formula, space group, system, functional, remark, isotropic ²⁷Al HFCC [MHz], b(²⁷Al) = (A_∥ − A_iso)/2 [MHz]
AlN, -, "(Mg_Al + H_i) complex, charge -1, spin 1/2, about Cs symmetry, nucleus: Al with 4 N at 1.87 to 1.92 Å and 1 H at 1.97 Å, 1.97 Å from the atom with the most spin, mean of 2 alike", r²SCAN on HSE06 geometries, this charge is never the stable one; the isotropic part lacks core polarization, -10.9, 1.20
alpha-Al2O3, R-3c, "Ta on Al's site, charge -1, spin 3/2, about C3 symmetry, nucleus: Al with 6 O at 1.84 to 2.01 Å, 3.51 Å from the atom with the most spin, mean of 3 alike", DFT-HSE06, the isotropic part lacks core polarization, 8.30, 0.68